Calculated properties

Calculations on Si located at the Σ5 (001) twist grain boundary of bcc Mo (substituting on the most open Mo site, one solute atom per 0.99 nm²) with r2SCAN meta-GGA (remark: this method missed its lab check) yield an energy of the segregated solute minus that of the solute on a substitutional site in bulk Mo of -0.05 eV.